{"compound": "HfO2", "space_group": "P42/nmc", "system": "(100) surface, 3.6 Å film", "method": "r²SCAN", "calculated VBM–CBM gap [eV]": 4.33, "lab value": "bulk HfO2 (amorphous): band gap = 5.7 eV (electron energy loss spectroscopy)"}
{"compound": "Al3Co", "space_group": "Pm-3m", "method": "PET-OMat-S (machine-learned potential)", "transverse wave speed cT in a polycrystalline solid [km/s]": 3.805, "Debye temperature ΘD from the average sound velocity [K]": 530.2}
{"compound": "reidite-type HfSiO4", "method": "GGA-PBE", "length of lattice vector a [Å]": 4.747, "c [Å]": 10.52, "volumetric mass density [g/cm3]": 7.583, "average nearest-neighbour interatomic distance [Å]": 1.745, "minimum atomic pair distance r_min [Å]": 1.667, "lab value": "a = 4.719, c = 10.433 Å (scheelite type), density = 7.76 g/cm³ (scheelite type)"}
{"compound": "AuGaTe2", "space_group": "R3m", "system": "(11-20) surface, 6.7 Å film", "method": "MACE-MPA-0 (machine-learned potential)", "surface energy γ [J/m²]": 0.10}
{"compound": "Sn2SeTe", "space_group": "R-3m", "system": "(11-20) surface plane, 6.6 Å thin film", "method": "PET-OMAD-S (machine-learned potential)", "surface energy γ [J/m²]": 0.54}
{"compound": "η-AuSn4", "space_group": "Ccce", "system": "(110) surface plane, 8.6 Å thin film", "method": "r²SCAN", "electron work function [eV]": 4.21}
{"compound": "baddeleyite (ZrO2)", "system": "Hf_Zr, substitution level 1/8", "method": "SevenNet-l3i5 (machine-learned potential)", "substitution energy [eV]": -0.60}
{"compound": "gamma-MoC", "space_group": "P-6m2", "system": "(11-20) surface, 8.8 Å film", "method": "LDA", "surface energy γ [J/m²]": 4.04}